Calculated properties

Compound  Space group  Case  Theory  Remark  Result
CdZnO2  Cm  -3% biaxial strain in the (001) plane  MACE-MPA-0 (machine-learned potential)  -  strain-induced change in total energy 9.847 meV atom⁻¹; avg. in-plane stress (+ = tension) -3.683 GPa
Ba2HfO6Zr  Fm-3m  +1.5% [110] uniaxial strain  PBE  -  strain-induced change in total energy 2.304 meV atom⁻¹; uniaxial stress (+ tensile, − compressive) 3.435 GPa
CdHgSe2  P3m1  -1.2% [1-100] uniaxial strain  Stillinger-Weber (force field)  -  strain-induced change in total energy 0.855 meV atom⁻¹; uniaxial stress (+ tensile, − compressive) -0.814 GPa
TiO2 (titanium dioxide)  P3121  -0.8% [1-100] uniaxial strain  PBEsol  -  strain-induced change in total energy 0.229 meV atom⁻¹; uniaxial stress (+ tensile, − compressive) -0.391 GPa
La2YLuO6  P21/c  +3% biaxial strain in the (001) plane, other dimensions held  PBE  doubtful  strain-induced change in total energy 25.88 meV atom⁻¹
GeSi9Sn6  R3m  -1.5% [11-20] uniaxial strain  PBEsol  -  strain-induced change in total energy 0.955 meV atom⁻¹; uniaxial stress (+ tensile, − compressive) -0.998 GPa
Fe5Mo3  Im-3m  biaxially strained by +3.6% in the (111) plane, cell otherwise fixed  SevenNet-l3i5 (machine-learned potential)  -  strain-induced change in total energy 48.44 meV atom⁻¹; avg. in-plane stress (+ = tension) 15.09 GPa
NbVZn6  P4/mmm  (001) biaxial strain, ε = +3%  SevenNet-0 (machine-learned potential)  -  strain-induced change in total energy 8.525 meV atom⁻¹; avg. in-plane stress (+ = tension) 2.830 GPa
GaAs (gallium arsenide)  -  (110) biaxial strain, ε = +1.2%  PET-MAD-S 1.6 (machine-learned potential)  -  strain-induced change in total energy 2.727 meV atom⁻¹; avg. in-plane stress (+ = tension) 1.597 GPa
Ag2O2Zn  P21/c  (100) biaxial strain, ε = +1%  PET-OMat-S (machine-learned potential)  -  strain-induced change in total energy 0.969 meV atom⁻¹; avg. in-plane stress (+ = tension) 1.046 GPa
GeSiW  Cmcm  biaxially strained by +2% in the (010) plane, cell otherwise fixed  PET-OMAD-S (machine-learned potential)  -  strain-induced change in total energy 16.24 meV atom⁻¹; avg. in-plane stress (+ = tension) 8.770 GPa
GePt4Si3  Pm  -1% [010] uniaxial strain  MACE-MPA-0 (machine-learned potential)  -  strain-induced change in total energy 0.623 meV atom⁻¹; uniaxial stress (+ tensile, − compressive) -1.289 GPa
GaN6Sc5  C2/m  strained +4.5% in shear between [001] and [010]  PBE  -  strain-induced change in total energy 7.787 meV atom⁻¹; shearing stress 4.942 GPa
Zr2SnSiO8  I-4m2  -1% biaxial strain in the (001) plane  CHGNet 0.3.0+D3(BJ) (machine-learned potential)  -  strain-induced change in total energy 2.195 meV atom⁻¹; avg. in-plane stress (+ = tension) -2.797 GPa
FeSi-type RuSi  P213  +3% biaxial strain in the (001) plane  PBEsol  -  strain-induced change in total energy 21.12 meV atom⁻¹; avg. in-plane stress (+ = tension) 8.500 GPa
AlAs (aluminum arsenide)  -  biaxially strained by -3% in the (001) plane, cell otherwise fixed  GFN1-xTB (tight binding)  -  strain-induced change in total energy 20.04 meV atom⁻¹; avg. in-plane stress (+ = tension) -5.275 GPa
Ge3Si7  Cm  (100) biaxial strain, ε = +1%  Tersoff (force field)  -  strain-induced change in total energy 2.394 meV atom⁻¹; avg. in-plane stress (+ = tension) 1.827 GPa
MoSi4W  P2  (001) biaxial strain, ε = +1.5%  revPBE  doubtful: it includes the strain energy of another functional's geometry  strain-induced change in total energy -3.388 meV atom⁻¹
SiGe  P-6m2  +1.6% biaxial strain in the (0001) plane  r2SCAN  -  strain-induced change in total energy 7.143 meV atom⁻¹; avg. in-plane stress (+ = tension) 3.251 GPa
BeZnSe2  P3m1  +1.5% shear strain between [0001] and [11-20]  PET-OMat-S+D3(BJ) (machine-learned potential)  -  strain-induced change in total energy 0.483 meV atom⁻¹; shearing stress 0.503 GPa
AsGa2In2P3  R3m  +3% [0001] uniaxial strain, lateral dimensions fixed  MACE-MPA-0 (machine-learned potential)  -  strain-induced change in total energy 8.115 meV atom⁻¹; uniaxial stress (+ tensile, − compressive) 3.474 GPa
AsIn2Sb  C222  -1.5% [100] uniaxial strain  PET-OMat-S (machine-learned potential)  -  strain-induced change in total energy 2.719 meV atom⁻¹; uniaxial stress (+ tensile, − compressive) -2.245 GPa
TaO2F (tantalum dioxyfluoride)  P42/mmc  (100) biaxial strain, ε = -1.6%  PET-MAD-S 1.6 (machine-learned potential)  -  strain-induced change in total energy 14.41 meV atom⁻¹; avg. in-plane stress (+ = tension) -10.04 GPa
CHf2N3Zr2  R-3m  (0001) biaxial strain, ε = +3%  PET-OMat-S (machine-learned potential)  -  strain-induced change in total energy 29.22 meV atom⁻¹; avg. in-plane stress (+ = tension) 12.65 GPa